PBE predicts that monoclinic Cd2Pb2SSe3 [#6] has a Voigt–Reuss–Hill shear modulus of 20.90 GPa, a VRH-averaged elastic modulus E of 55.36 GPa and a Poisson's ratio (Hill) of 0.325.
RPBE gives tetragonal AlScN2 [#123] a Voigt–Reuss–Hill shear modulus of 158.1 GPa, a VRH-averaged elastic modulus E of 376.1 GPa, a mixing energy relative to ScN and AlN in the Fm-3m structure of 191.4 meV/atom, a Poisson's ratio (Hill) of 0.190, an isotropic aggregate VP of 10.17 km s⁻¹ and a polycrystalline shear wave velocity of 6.296 km s⁻¹.
CHGNet 0.3.0 (machine-learned potential) gives monoclinic GaAlIn2N4 [#6] a Voigt–Reuss–Hill shear modulus of 45.19 GPa, a VRH-averaged elastic modulus E of 122.2 GPa, a mixing energy relative to InGaN2 and InAlN2 in the Pmn21 structure of -2.893 meV/atom, a Poisson's ratio (Hill) of 0.352, a calculated Vickers hardness (empirical relation) of 6.824 GPa and an isotropic aggregate VP of 5.775 km s⁻¹.
PET-OMat-S+D3(BJ) (machine-learned potential) gives monoclinic SnGeS4 [#10] a Voigt–Reuss–Hill shear modulus of 22.02 GPa, a VRH-averaged elastic modulus E of 55.57 GPa and a Poisson's ratio (Hill) of 0.262.
PET-OMat-S (machine-learned potential) predicts that hexagonal Ga3Co2ZnHf3 [#174] has a Voigt–Reuss–Hill shear modulus of 63.53 GPa, a VRH-averaged elastic modulus E of 164.8 GPa, a maximum phonon frequency at Γ (simulation cell) of 254.1 cm^-1, a Poisson's ratio (Hill) of 0.297, an isotropic aggregate VP of 4.515 km s⁻¹ and a polycrystalline shear wave velocity of 2.426 km s⁻¹.
MACE-MPA-0 (machine-learned potential) predicts that hexagonal GaInZr4 [#187] has a Voigt–Reuss–Hill shear modulus of 47.33 GPa, a VRH-averaged elastic modulus E of 123.0 GPa, an elastic stiffness constant C11 of 159.0 GPa, an elastic stiffness constant C12 of 88.47 GPa, an elastic stiffness constant C13 of 54.75 GPa and an elastic stiffness constant C33 of 205.5 GPa.
PET-MAD-S 1.6 (machine-learned potential) predicts that monoclinic PbSnGe2 [#6] has a Voigt–Reuss–Hill shear modulus of 21.97 GPa, a VRH-averaged elastic modulus E of 57.00 GPa, a maximum phonon frequency at Γ (simulation cell) of 240.4 cm^-1, a Poisson's ratio (Hill) of 0.297, an isotropic aggregate VP of 3.442 km s⁻¹ and a polycrystalline shear wave velocity of 1.850 km s⁻¹.
SevenNet-0 (machine-learned potential) gives Y4TaSbNb2O16 [C2] a Voigt–Reuss–Hill shear modulus of 57.62 GPa, a VRH-averaged elastic modulus E of 151.8 GPa, a maximum phonon frequency at Γ (simulation cell) of 782.6 cm^-1, a mixing energy relative to Y2TaNbO8 and Y2SbNbO8 in the C2 structure of -0.490 meV/atom, a Poisson's ratio (Hill) of 0.317 and an isotropic aggregate VP of 5.993 km s⁻¹.
rigid-ion Morse (force field) gives orthorhombic SnAl4SiO10 [#38] (remark: doubtful: it relaxed to a cell whose proportions differ from the given one's by over 8%) a Voigt–Reuss–Hill shear modulus of 74.89 GPa, a VRH-averaged elastic modulus E of 199.5 GPa, a maximum phonon frequency at Γ (simulation cell) of 959.4 cm^-1, a Poisson's ratio (Hill) of 0.332, an isotropic aggregate VP of 8.345 km s⁻¹ and a polycrystalline shear wave velocity of 4.185 km s⁻¹.
PET-OMAD-S (machine-learned potential) gives hexagonal TaTiSi2 [#187] a Voigt–Reuss–Hill shear modulus of 72.63 GPa, a VRH-averaged elastic modulus E of 189.5 GPa, a Poisson's ratio (Hill) of 0.305, an isotropic aggregate VP of 5.750 km s⁻¹, a polycrystalline shear wave velocity of 3.046 km s⁻¹ and a Debye temperature derived from elastic moduli of 410.0 K.
PET-OMAD-S (machine-learned potential) gives monoclinic Ti2ZrHfSi3Ge [#6] a Voigt–Reuss–Hill shear modulus of 86.43 GPa, a VRH-averaged elastic modulus E of 214.7 GPa, a maximum phonon frequency at Γ (simulation cell) of 420.1 cm^-1, a mixing energy relative to HfTi3Si3Ge and HfZr3Si3Ge in the Pm structure of 12.55 meV/atom, a Poisson's ratio (Hill) of 0.242 and an isotropic aggregate VP of 6.139 km s⁻¹.
MACE-MPA-0 (machine-learned potential) gives monoclinic NiCoB2 [#12] a Voigt–Reuss–Hill shear modulus of 113.6 GPa and a VRH-averaged elastic modulus E of 296.7 GPa.
PET-OMAD-S (machine-learned potential) gives tetragonal Nb4C5 [#87] a Voigt–Reuss–Hill shear modulus of 167.3 GPa, a VRH-averaged elastic modulus E of 405.4 GPa, an elastic stiffness constant C11 of 477.0 GPa, an elastic stiffness constant C12 of 102.5 GPa, an elastic stiffness constant C13 of 88.84 GPa and an elastic stiffness constant C33 of 603.9 GPa.
rigid-ion Morse (force field) predicts that SnGeSi2O8 [P1] has a Voigt–Reuss–Hill shear modulus of 18.72 GPa, a VRH-averaged elastic modulus E of 17.26 GPa, a maximum phonon frequency at Γ (simulation cell) of 1062 cm^-1, a Poisson's ratio (Hill) of -0.539, an isotropic aggregate VP of 2.976 km s⁻¹ and a polycrystalline shear wave velocity of 2.445 km s⁻¹.
PET-OMat-S+D3(BJ) (machine-learned potential) gives monoclinic Ga2InAl3Se4S2 [#8] a Voigt–Reuss–Hill shear modulus of 17.24 GPa, a VRH-averaged elastic modulus E of 43.33 GPa, a maximum phonon frequency at Γ (simulation cell) of 450.6 cm^-1 and a mixing energy relative to In2GaSe2S and Al2GaSe2S in the Cm structure of -4.707 meV/atom.
PET-MAD-S 1.6 (machine-learned potential) gives monoclinic Al5PAs4 [#8] a Voigt–Reuss–Hill shear modulus of 41.30 GPa and a VRH-averaged elastic modulus E of 103.5 GPa.
PET-OMat-S (machine-learned potential) predicts that MnFeP2 [Pmn21] has a Voigt–Reuss–Hill shear modulus of 118.6 GPa and a VRH-averaged elastic modulus E of 290.9 GPa.
PET-OMat-S (machine-learned potential) predicts that cubic AgCd7 [#225] has a Voigt–Reuss–Hill shear modulus of 2.86 GPa, a VRH-averaged elastic modulus E of 8.42 GPa, an elastic stiffness constant C11 of 60.70 GPa, an elastic stiffness constant C12 of 40.08 GPa, an elastic stiffness constant C44 of 0.73 GPa and a maximum phonon frequency at Γ (simulation cell) of 123.4 cm^-1.
MEAM (force field) gives rhombohedral FePd (iron palladium) [#166] a Voigt–Reuss–Hill shear modulus of 47.57 GPa, a VRH-averaged elastic modulus E of 130.5 GPa, an elastic stiffness constant C11 of 292.8 GPa, an elastic stiffness constant C12 of 161.7 GPa, an elastic stiffness constant C13 of 114.7 GPa and an elastic stiffness constant C33 of 203.1 GPa.
PET-MAD-S 1.6 (machine-learned potential) predicts that In2Ga2AlAs5 [R3m] has a Voigt–Reuss–Hill shear modulus of 32.96 GPa, a VRH-averaged elastic modulus E of 83.74 GPa, an elastic stiffness constant C11 of 109.0 GPa, an elastic stiffness constant C12 of 38.95 GPa, an elastic stiffness constant C13 of 31.29 GPa and an elastic stiffness constant C33 of 125.8 GPa.
PBE gives rhombohedral Ga5As4Sb [#160] a Voigt–Reuss–Hill shear modulus of 30.75 GPa, a VRH-averaged elastic modulus E of 78.03 GPa, an elastic stiffness constant C11 of 98.54 GPa, an elastic stiffness constant C12 of 43.70 GPa, an elastic stiffness constant C13 of 25.46 GPa and an elastic stiffness constant C33 of 120.1 GPa.
MACE-MPA-0+D3(BJ) (machine-learned potential) gives WMoS3Te [Pmn21] a Voigt–Reuss–Hill shear modulus of 32.18 GPa, a VRH-averaged elastic modulus E of 80.25 GPa and a Poisson's ratio (Hill) of 0.247.
PET-MAD-S 1.6 (machine-learned potential) gives In5P2As2Sb [I-4m2] a Voigt–Reuss–Hill shear modulus of 25.10 GPa, a VRH-averaged elastic modulus E of 65.52 GPa, an elastic stiffness constant C11 of 94.57 GPa, an elastic stiffness constant C12 of 27.84 GPa, an elastic stiffness constant C13 of 45.38 GPa and an elastic stiffness constant C33 of 77.64 GPa.
rigid-ion Morse (force field) predicts that Sn2TiSiO8 [Immm] has a Voigt–Reuss–Hill shear modulus of 120.7 GPa, a VRH-averaged elastic modulus E of 309.8 GPa, a maximum phonon frequency at Γ (simulation cell) of 918.5 cm^-1, a mixing energy relative to SnSiO4 and SnTiO4 in the Cmmm structure of 18.42 meV/atom, a Poisson's ratio (Hill) of 0.283 and an isotropic aggregate VP of 8.337 km s⁻¹.